Computed values

Compound	Case	Functional	Remark	Result
clean bixbyite Y2O3(111)	ligand transfer O* + BF3 → O-BF2* + F*, which hands F to a top Y atom (originally bonded to 5 O), in-plane supercell area: 1.94 nm2	HSE06-D3(BJ)//r2SCAN+rVV10	not checked against measurements; the ligand ends on another atom	E(product) − E(separated reactants) -2.83 eV
the gas-phase protolysis W(CH3)4(NH2)2 + NH3 → W(CH3)3(NH2)3 + CH4	-	transition-state theory with Eckart tunneling on ωB97M-V//ωB97X-D3(BJ)	this method missed its lab check on rates	decadic logarithm of the reaction rate constant in cm³ per molecule per second at 100 °C in the high-pressure limit -23.1; decadic logarithm of the reaction rate constant in cm³ per molecule per second at 200 °C in the high-pressure limit -21.4; decadic logarithm of the reaction rate constant in cm³ per molecule per second at 300 °C in the high-pressure limit -20.1; decadic logarithm of the reaction rate constant in cm³ per molecule per second at 400 °C in the high-pressure limit -19.2
bare InP(110)	reacted NF3 (split into N (on In and P), 2 × F (on P) and F (on In)), coverage 0.68 per nm²	r2SCAN on r2SCAN+rVV10 geometries	other products may be lower	adsorbate-induced VL shift vs. the surface before adsorption 0.43 eV
monoclinic hafnium oxide	As_O, threefold-coordinated O site, charge state +1, As relaxed off-site into an interstitial–vacancy-like configuration, free-carrier scattering neglected, directionally averaged	HSE06 (partly with r2SCAN force constants) + T-matrix and Boltzmann transport	the same calculation in r2SCAN missed its lab check on dopants that give free carriers; the defect's scattering is probably a little low; the host's anharmonic force constants fit less well than usual	n_defect for a 10% reduction in κ_L at 300 K 2.2e+19 cm^-3; n_defect for a 50% reduction in κ_L at 300 K 3.6e+20 cm^-3